{"compound": "rubidium manganese bromide (Rb3Mn2Br7)", "space_group": "P63", "method": "r²SCAN+U+rVV10", "remark": "the magnetic order is undecided", "net magnetic moment μ [Bohr magnetons per atom]": 0.00}
{"compound": "Na2Au3In", "space_group": "Pmna", "method": "r2SCAN", "net magnetic moment μ [Bohr magnetons per atom]": 0.00}
{"compound": "RbRh2VTe6", "space_group": "P-31m", "method": "r²SCAN+rVV10", "remark": "the magnetic order is undecided", "net magnetic moment μ [Bohr magnetons per atom]": 0.17}
{"compound": "LiCrGeO4", "space_group": "Imma", "method": "r2SCAN", "net magnetic moment μ [Bohr magnetons per atom]": 0.00}
{"compound": "CaCl2F8", "space_group": "P4/mcc", "method": "r2SCAN", "net magnetic moment μ [Bohr magnetons per atom]": 0.00}
{"compound": "CuBS2", "space_group": "I-42d", "method": "r²SCAN+rVV10", "net magnetic moment μ [Bohr magnetons per atom]": 0.00}
{"compound": "magnesium orthotitanate (Mg2TiO4)", "space_group": "I4/mmm", "method": "r2SCAN", "net magnetic moment μ [Bohr magnetons per atom]": 0.00}
{"compound": "TiNiAl", "space_group": "P-62m", "method": "r2SCAN", "net magnetic moment μ [Bohr magnetons per atom]": 0.00}
{"compound": "ytterbium osmium silicide (YbOs2Si)", "space_group": "Cmcm", "method": "r2SCAN", "net magnetic moment μ [Bohr magnetons per atom]": 0.00}
{"compound": "Hg3B4O8", "space_group": "P-1", "method": "r²SCAN+rVV10", "net magnetic moment μ [Bohr magnetons per atom]": 0.00}
{"compound": "magnesium iron arsenide (MgFeAs)", "space_group": "Pnma", "method": "r2SCAN", "net magnetic moment μ [Bohr magnetons per atom]": 0.00}
{"compound": "Cu2GaTe3", "space_group": "Imm2", "method": "r²SCAN+rVV10", "net magnetic moment μ [Bohr magnetons per atom]": 0.00}